First-principles data

[LC-ωPBE-D3(BJ)/SMD//B3LYP-D4] Si–N bond scission by N(CH₃)₄⁺/OH⁻ in water for the Si(NHSiH₃)₂F-NHSiH₃ cluster model of silicon nitride, 3 more waters included explicitly, 1 mol dm⁻³ etchant with its components already associated, proceeds associatively (remark: this method missed its lab check; ωB97M-V's Si-N barriers are far below those from measured etch rates): largest free energy barrier at 25 °C measured from the reactants or any preceding minimum = 39.9 kJ/mol, log₁₀(k_TST/s⁻¹) per bond (25 °C, [preassociated etchant] = 1 M) = 5.8